I4/mmm Na2HgO2(001) on Ia-3 In2O3(100), fit 2 | r2SCAN+rVV10 with HSE06 band edges | valence band offset ΔEv (positive if lower in the substrate): 1.10 eV | conduction band offset ΔEc (positive if lower in the substrate): 1.29 eV
calcium telluride (100)/hexagonal molybdenum disulfide (0001) heterointerface | r2SCAN+rVV10 with HSE06 band edges | valence band offset ΔEv (positive if lower in the substrate): 0.834 eV | conduction band offset ΔEc (positive if lower in the substrate): 1.41 eV
lead zirconate (001)/AlGaAs2(100) [zincblende (110)] heterointerface | r2SCAN+rVV10 with HSE06 band edges | valence band offset ΔEv (positive if lower in the substrate): -2.59 eV | conduction band offset ΔEc (positive if lower in the substrate): -0.808 eV
CuBS2(101)/rhombohedral alumina(01-12) heterointerface | r2SCAN+rVV10 with HSE06 band edges | valence band offset ΔEv (positive if lower in the substrate): 3.63 eV | conduction band offset ΔEc (positive if lower in the substrate): -1.83 eV
P63/mmc SrCuAs(0001) on P63/mmc MoSe2(0001) | r2SCAN+rVV10 with HSE06 band edges | valence band offset ΔEv (positive if lower in the substrate): 1.41 eV | conduction band offset ΔEc (positive if lower in the substrate): 0.528 eV
F-43m AlP(110) on Cmcm Sr3Sn2O7(100) | r2SCAN+rVV10 with HSE06 band edges | valence band offset ΔEv (positive if lower in the substrate): 2.32 eV | conduction band offset ΔEc (positive if lower in the substrate): 0.450 eV
orthorhombic strontium zirconate (001)/barium zinc fluoride (010) heterointerface | r2SCAN+rVV10 with HSE06 band edges | valence band offset ΔEv (positive if lower in the substrate): 1.84 eV | conduction band offset ΔEc (positive if lower in the substrate): -0.0207 eV
Sr3P4(110)/zinc diphosphide (001) heterointerface | r2SCAN+rVV10 with HSE06 band edges | valence band offset ΔEv (positive if lower in the substrate): 0.279 eV | conduction band offset ΔEc (positive if lower in the substrate): -0.346 eV
copper(I) sulfide (101)/barium stannate (110) heterointerface | r2SCAN+rVV10 with HSE06 band edges | valence band offset ΔEv (positive if lower in the substrate): 2.10 eV | conduction band offset ΔEc (positive if lower in the substrate): 0.834 eV
hexaindium heptasulfide (100)/AlInP2(100) [zincblende (110)] heterointerface | r2SCAN+rVV10 with HSE06 band edges | valence band offset ΔEv (positive if lower in the substrate): 1.14 eV | conduction band offset ΔEc (positive if lower in the substrate): -0.344 eV
zinc selenide (110)/antimony selenide (101) heterointerface, lattice match 2 | r2SCAN+rVV10 with HSE06 band edges | valence band offset ΔEv (positive if lower in the substrate): 0.266 eV | conduction band offset ΔEc (positive if lower in the substrate): 1.27 eV
antimony trisulfide (100)/potassium hexachloropalladate(IV) (110) heterointerface | r2SCAN+rVV10 with HSE06 band edges | valence band offset ΔEv (positive if lower in the substrate): 1.73 eV | conduction band offset ΔEc (positive if lower in the substrate): 1.38 eV
strontium dialuminate (100)/tetragonal germanium dioxide (100) heterointerface | r2SCAN+rVV10 with HSE06 band edges | valence band offset ΔEv (positive if lower in the substrate): 0.778 eV | conduction band offset ΔEc (positive if lower in the substrate): 2.62 eV
I4/m XeIF7(001) on Fd-3m Si(100) | r2SCAN+rVV10 with HSE06 band edges | valence band offset ΔEv (positive if lower in the substrate): -2.22 eV | conduction band offset ΔEc (positive if lower in the substrate): 1.36 eV
rhodium(III) sulfide (100)/barium stannate (110) heterointerface, lattice match 2 | r2SCAN+rVV10 with HSE06 band edges | valence band offset ΔEv (positive if lower in the substrate): 2.37 eV | conduction band offset ΔEc (positive if lower in the substrate): 0.933 eV
barium peroxide (110)/rhombohedral alumina(01-12) heterointerface | r2SCAN+rVV10 with HSE06 band edges | valence band offset ΔEv (positive if lower in the substrate): 1.24 eV | conduction band offset ΔEc (positive if lower in the substrate): -3.10 eV
CsAgO(100)/trigonal lanthanum oxide (0001) heterointerface | r2SCAN+rVV10 with HSE06 band edges | valence band offset ΔEv (positive if lower in the substrate): 0.787 eV | conduction band offset ΔEc (positive if lower in the substrate): -1.75 eV
hexagonal silicon nitride (10-10)/lanthanum nitride (100) heterointerface | r2SCAN+rVV10 with HSE06 band edges | valence band offset ΔEv (positive if lower in the substrate): -1.17 eV | conduction band offset ΔEc (positive if lower in the substrate): 3.98 eV
copper gallium sulfide (101)/sodium selenide (111) heterointerface | r2SCAN+rVV10 with HSE06 band edges | valence band offset ΔEv (positive if lower in the substrate): 0.320 eV | conduction band offset ΔEc (positive if lower in the substrate): -0.443 eV
tetragonal hafnium oxide (100)/rhombohedral indium monoselenide (0001) heterointerface, lattice match 2 | r2SCAN+rVV10 with HSE06 band edges | valence band offset ΔEv (positive if lower in the substrate): -1.16 eV | conduction band offset ΔEc (positive if lower in the substrate): 4.02 eV
F-43m ZnTe(110) on P21/m HfS3(001) | r2SCAN+rVV10 with HSE06 band edges | valence band offset ΔEv (positive if lower in the substrate): 1.20 eV | conduction band offset ΔEc (positive if lower in the substrate): 1.30 eV
aluminum fluoride (0001)/Ca3BN3(110) heterointerface, lattice match 2 | r2SCAN+rVV10 with HSE06 band edges | valence band offset ΔEv (positive if lower in the substrate): -7.60 eV | conduction band offset ΔEc (positive if lower in the substrate): 1.86 eV
zirconium oxysulfide (100)/Sr3Ti2O7(001) heterointerface | r2SCAN+rVV10 with HSE06 band edges | valence band offset ΔEv (positive if lower in the substrate): 1.76 eV | conduction band offset ΔEc (positive if lower in the substrate): 1.79 eV
InGaP2(100) [zincblende (110)]/orthorhombic barium titanate (010) heterointerface | r2SCAN+rVV10 with HSE06 band edges | valence band offset ΔEv (positive if lower in the substrate): 3.20 eV | conduction band offset ΔEc (positive if lower in the substrate): 1.46 eV